DFT results

According to r2SCAN meta-GGA, the coincidence interface of Ir(111) with Ti(0001) (matched at 16:13 surface cells, rotated by 13.9°, Ti strained by 2.7% and 2.7%) (remark: an idealized interface; the interface's composition is only metastable) has a lowest formation energy of an interfacial Ir vacancy (against bulk Ir) of 1.18 eV.